ωB97M-V/C-PCM//B3LYP-D4 run on reaction of SiF3-N(SiH3)2 (SiN cluster model) with liquid water to break the Si-N bond, extra explicit H2O: 3, medium: pure water, mechanism: associative (remark: this method missed its lab check; ωB97M-V's Si-N barriers are far below those from measured etch rates) finished: effective activation Gibbs energy at 25 °C (maximum rise above the lowest preceding minimum, reactants included) = 42.5 kJ mol⁻¹, log10 of the Eyring rate constant per bond (s⁻¹) in pure water at 25 °C = 5.4
r²SCAN+rVV10//rev-vdW-DF2 run on surface-bound C2H4 on aluminum-terminated RuAl(100) (remark: the same calculation in rev-vdW-DF2 missed its lab check) finished: adsorption energy, with more negative values meaning stronger binding = -0.81 eV, ΔE_form (ref. CH4(g) and H2(g)) = 1.80 eV
DD-PBE0 run on N_O in amorphous In-Ga-Zn-O (In:Ga:Zn = 10:1:1), O site with d(O–Ga) = 1.87 Å and d(O–In) = 2.19, 2.31 Å in the defect-free cell (remark: a learned potential made the glass; not checked against measurements, and a related check on crystals missed; one site in one model) finished: energy of reaction of ½N2 with the oxygen vacancy of charge 0 to give a filled site of charge -1 (Fermi level at the bottom of the conduction band, negative if energetically favourable) = 0.17 eV, energy of reaction of ½N2 with the oxygen vacancy of charge +2 to give a filled site of charge -1 (Fermi level at the bottom of the conduction band, negative if energetically favourable) = 0.51 eV
r2SCAN run on an extra Cu atom in phosphosilicate glass with one P to eight Si, charge +2, mean over cells' lowest sites (remark: this method missed its lab check; the glass is a bond-switching model) finished: nearest-neighbor distance of Cu = 1.85 Å
r²SCAN + a Boltzmann size-effect model run on tetragonal Ca1 Ge2 Ni2 (space group I4/mmm, no. 139), single-crystalline, (110) top surface, I ∥ [1-10], specularity parameter p = 0 at all surfaces (remark: not checked against measurements; its bulk resistivity comes from a calculation that missed its lab check) finished: electrical resistivity as a 5 nm thin film at 295 K = 27.5 uOhm cm, electrical resistivity as a 10 nm thin film at 295 K = 23.4 uOhm cm, electrical resistivity as a 20 nm thin film at 295 K = 21.3 uOhm cm
PBE0-D3(BJ)//ωB97X-D3(BJ) run on the gas-phase dissociative electron attachment e⁻ + ZrEtCl2 → ZrCl2⁻ + C2H5 (remark: not checked against measurements) finished: thermodynamic threshold (T = 0 K) = 1.67 eV
ωB97M-V//ωB97X-D3(BJ) run on reaction CH3F(g) + e⁻ → CH3⁻(g) + F(g) (remark: not checked against measurements) finished: thermodynamic threshold (T = 0 K) = 4.67 eV
r²SCAN+rVV10 run on wurtzite-structure GaN with 33.3% of its cation sites occupied by Er, fully relaxed Ga32Er16N48 supercell, one special quasi-random structure (remark: not checked against measurements) finished: electromechanical coupling coefficient k_t² = 10.7 %
r²SCAN+rVV10 run on a 4-layer stack of WSe2 in AbA BcB AbA BcB stacking, sites lettered from the bottom, anions in capitals (remark: not checked against measurements) finished: layer 1 contribution to the CBM (layers counted from the bottom) = 15 %, layer 2 contribution to the CBM (layers counted from the bottom) = 30 %, layer 3 contribution to the CBM (layers counted from the bottom) = 41 %, layer 4 contribution to the CBM (layers counted from the bottom) = 14 %
r2SCAN run on Ga vacancy with added 2 H near the interface of amorphous SiO2 on amorphous InGaZnO4 (model 2), in the amorphous InGaZnO4, 2.4 Å away from interface 1 (remark: one site in one model; shallow levels aren't counted; the defect moves or rebonds away from this site; includes a wider rearrangement of the stack) finished: most stable defect charge state with the Fermi energy at the amorphous InGaZnO4 valence-band edge = 3 e, q at E_F = E_CBM of amorphous InGaZnO4 = -1 e
LC-ωPBE-D3(BJ)/SMD//B3LYP-D4 run on Ge–H bond rupture by F⁻(aq) in the Ge model cluster Ge(GeH3)(OH)2–H, with 3 extra explicit water molecules and 1 M etchant, via an associative route (remark: this method missed its lab check; the change with temperature is unreliable; ωB97M-V's barriers for Ge and SiGe are far above those from measured etch rates) finished: log10(k_Eyring/s⁻¹) per bond at 80 °C with 1 mol/L etchant = -11.7
one-shot HSE06 on r²SCAN+rVV10 orbitals and geometries run on unsupported (100) nanosheet comprising 2 cationic layers of m-ZrO2 (P21/c), pristine surface (remark: not checked against measurements) finished: E_surf (mean of both faces) = 1.49 J/m2, excess energy over the monoclinic bulk crystal (space group P21/c) = 1288.0 meV per cation
HSE06 on r²SCAN+rVV10 geometries run on TiO2 (anatase, 8 f.u.) with Lu on 1 of the Ti sites and 1 H in interstitial positions, lowest-energy arrangement identified, zero stress, space group Cm (No. 8) (remark: not checked against measurements; 4f levels left out) finished: computed band gap E_g = 3.74 eV
r²SCAN+rVV10 run on Cr_ad on free-standing ML 2H-MoTe2 (remark: the same atoms are lower as another defect; not checked against measurements) finished: binding energy of the free neutral atom to the sheet (positive if bound) = 1.13 eV
rev-vdW-DF2 run on PF* + * → F* + P* on Ir(111), with * a surface site (remark: not checked against measurements) finished: surface reaction energy ΔE, each adsorbate in its own cell = 0.58 eV
r²SCAN+rVV10 run on Fe/1H-WSe2 free-standing monolayer with a four-Se vacancy cluster made of two adjacent empty columns (one Fe atom), adsorption minimum, periodically repeated 77-atom sheet finished: E_HOMO vs. vacuum level on the side with the atom = -4.96 eV, LUMO energy relative to the vacuum level on the atom's side = -4.49 eV
ωB97M-V//r²SCAN+rVV10 run on (2×1) phase of Br-covered Ge(001), reaction H2(g) + Br* → H* + HBr(g) (exchange with a surface group; the two bonds swap partners) at a surface Ge atom, cell cross-section 2.56 nm² parallel to the surface (remark: not checked against measurements) finished: surface reaction barrier from the adsorbed reactant, E_act = 1.91 eV, apparent activation energy (TS relative to the separated reactants) = 1.86 eV, activation energy of the reverse reaction starting from the adsorbed products = 1.40 eV
rev-vdW-DF2 run on theta-copper dialuminide (space group I4/mcm, no. 140) (remark: not checked against measurements) finished: free energy of formation at 200 °C from harmonic phonons = -0.165 eV per atom, free energy of formation at 300 °C from harmonic phonons = -0.164 eV per atom, free energy of formation at 400 °C from harmonic phonons = -0.164 eV per atom
BEEF-vdW on rescaled rev-vdW-DF2 geometries run on one O atom filling a single W vacancy 3.1 Å beneath the Si-terminated (112) facet of tetragonal-phase WSi2, structural relaxation displaces oxygen from the site (remark: the same calculation in rev-vdW-DF2 missed its lab check on pure metals) finished: ΔE for host + H2O(g) → host with O replacing one W + H2(g) + W(s) = 2.70 eV, seg. energy (ref. like site at depth 5.1 Å, negative favors this site) = -0.80 eV
RPBE on rescaled rev-vdW-DF2 geometries run on single Ag-for-Ni substitution (site depth 0.7 Å) in Ni-terminated δ-Ni2Si(100), off-site relaxation of Ag, indices for a cell with b < a < c (remark: the same calculation in rev-vdW-DF2 missed its lab check on pure metals) finished: seg. energy (ref. like site at depth 3.8 Å, negative favors this site) = -1.31 eV
HSE06 (relaxed in HSE06) + transition-state theory with r²SCAN prefactors run on H at an interstitial site in amorphous In-Ga-Zn oxide (In:Ga:Zn = 3:1:1 at. ratio), realization no. 8 of the 168-atom cell (remark: a learned potential made the glass; the activation energy is too high, to judge by measurements) finished: activation energy for defect diffusion (charge +1, 100–400 °C) = 1.47 eV, log10 of the diffusion prefactor in cm²/s (charge +1, 100 to 400 °C) = -0.4
transition-state theory on rev-vdW-DF2//r²SCAN+rVV10 run on model SiOCH: methylated a-SiO2, 2.8 Si-CH3 nm⁻², 1.4 OH nm⁻², isopropanol adsorbed, 10 Pa gas pressure, 1.45 nm² cell (remark: not checked against measurements; one patch of a glass that a learned potential made; the slab may have a lower form) finished: base-10 logarithm of the equilibrium fractional coverage of the intact adsorbate at 250 °C, without reactions = -6.0
r²SCAN+rVV10 run on amorphous-phase AlOF, top Al atom (originally bonded to 4 F and 2 O) carrying 3 hfac (the surface has 3 F fewer), rebuilt surface geometry, in-plane cell area 1.39 nm² (remark: a state may be metastable; crowded by its periodic images; one site of one small amorphous model) finished: Bader charge of the Al atom = 2.61 e, summed ligand Bader charge = -2.66 e, displacement of the Al atom away from the surface = 2.51 Å, shortest surface bond of the Al atom = 1.82 Å, number of bonds still linking the Al atom to the surface = 1
DD-PBE0 on HSE06 geometries run on wurtzite GaN (space group P63mc), Ti on Ga's site, charge 0, spin 1/2, about Cs symmetry, nucleus: Ga with 4 N at 1.94 to 1.96 Å, 3.16 Å from the atom with the most spin, mean of 2 alike finished: ⁶⁹Ga quadrupole coupling constant = -2.91 MHz, site spin magnetisation (Voronoi-cell integration) = 0.005 electrons
r²SCAN+rVV10 run on FSG dielectric (SiOF) with [F] = 7 at.% (Si36F8O68), one He atom, at the migration bottleneck of one glass model, inside a ring with 11 Si and 11 O members, centred 2.21 Å from the nearest atom before gas insertion, tightest contact 2.42 Å from guest He to host O (remark: not checked against measurements; the glass is a bond-switching model) finished: overall permeation barrier along the optimal minimum-energy path (MEP) through the glass, referenced to the isolated gas species = 0.14 eV, energy barrier for diffusion along the easiest path through the glass (highest point minus lowest-energy site) = 0.19 eV, ZPE correction to the activation energy of permeation = 0.04 eV
r2SCAN run on amorphous In-Ga-Zn oxide (In:Ga:Zn = 2:1:2), Zn atom (bonded to 4 O; 3.39 Å from the defect) at interstitial H (charge +1; as a hydroxyl; nearest metals In at 2.6 Å, In at 2.7 Å, Zn at 2.7 Å, Zn at 2.8 Å and Zn at 3.0 Å) (remark: such values missed their lab check; a learned potential made the glass) finished: electric quadrupole interaction constant C_Q(⁶⁷Zn) = 24.4 MHz, quadrupole asymmetry parameter η = 0.84
optB88-vdW//rev-vdW-DF2 run on RhCl(PF3)(a) → RhCl(a) + PF3(a), RhAl(110), Al/Rh termination (remark: this method puts whole depositions too far uphill) finished: surface reaction energy ΔE, each adsorbate in its own cell = 0.31 eV
detailed balance with unit sticking on rev-vdW-DF2 run on C2H2 adsorbed on Al/Ni-terminated NiAl(110) (remark: this method missed its lab check on binding energies) finished: desorption rate constant at 200 °C, log10(k/s⁻¹) = -5.3, desorption rate constant at 300 °C, log10(k/s⁻¹) = -1.4, desorption rate constant at 400 °C, log10(k/s⁻¹) = 1.3
r²SCAN+rVV10 run on Pd_6 on hydroxylated α-Al2O3(0001) (15.3 bridging OH nm⁻²), putative global minimum, unreacted with the surface (remark: this method missed its lab check) finished: energy per atom to break the cluster up completely into isolated adatoms on the surface = 1.21 eV, dissociation energy for loss of one atom as an isolated adatom = 1.54 eV, E_b/n relative to isolated gas-phase atoms (positive = bound) = 2.59 eV, energy cost of dividing into two surface-bound clusters with 4 and 2 atoms = 2.65 eV, energy cost of dividing into two surface-bound clusters with 3 and 3 atoms = 3.29 eV
r²SCAN on r²SCAN+rVV10 geometries run on Si-terminated bare CoSi2(111) surface (outermost trilayer Si-Co-Si), surface Si atom (bonded to 3 Co and 3 Si, and to O of the adsorbate; 0.1 Å below the adsorbate-free surface's top heavy atom) beside intact adsorbed EtCOOH, at a coverage of 0.91/nm² (remark: at best metastable, as a reacted form is lower) finished: net Bader charge of the silicon atom in the ground state = 0.95 e, Q_Bader of Si (final state, incl. core-hole charge) = 0.13 e
PBE0-D3(BJ)//ωB97X-D3(BJ) run on gas-phase dissociative electron attachment e⁻ + Zr(OMe) → Zr + OCH3⁻ (remark: not checked against measurements; an atom's spin-orbit lowering may be too small) finished: thermodynamic threshold (T = 0 K) = 3.33 eV
ωB97X-D3(BJ) run on gaseous GeFCl, name: chlorofluorogermylene finished: Ge–F interatomic distance = 1.750 Å, Ge–Cl interatomic distance = 2.172 Å, Cl–Ge–F angle = 98 °